Computed values

crystal	space group	case	functional	strain along the (100) plane normal [%]
Hf2STe3	C2/m, no. 12	(100) biaxial strain, ε = +3%	r2SCAN+D3(BJ)	-1.896
Sr2WO4	I4/mmm, no. 139	(100) biaxial strain, ε = +3%	r2SCAN	-2.557